First-principles data

optB88-vdW//rev-vdW-DF2 predicts that PF3 adsorbed on Rh(211) (remark: the same calculation in rev-vdW-DF2 missed its lab check on binding energies) has a harmonic free energy of adsorption at 10 Pa (200 °C) of -0.59 eV, a harmonic free energy of adsorption at 10 Pa (300 °C) of -0.34 eV and a harmonic free energy of adsorption at 10 Pa (400 °C) of -0.10 eV.
r2SCAN gives an O atom (neighbours Ga at 1.78 Å (which has 3 O), Ga at 1.90 Å (5 O), Ga at 2.00 Å (5 O); 3.18 Å from the defect) at an O vacancy (charge +1; the missing O was bonded to 2 Ga and 1 Zn; nearest metals Ga at 1.9 Å, Ga at 1.9 Å, Zn at 2.6 Å, Ga at 3.1 Å and Ga at 3.3 Å) in a-Ga-Zn-O (cation ratio Ga:Zn = 5:1) (remark: not checked against measurements; a learned potential made the glass; this form is never the stable one in HSE06) an isotropic ¹⁷O hyperfine coupling of -27.3 MHz, a principal ¹⁷O hyperfine value (smallest in size) of -14.1 MHz, a principal ¹⁷O hyperfine value (middle in size) of -14.6 MHz and a principal ¹⁷O hyperfine value (largest in size) of -53.2 MHz.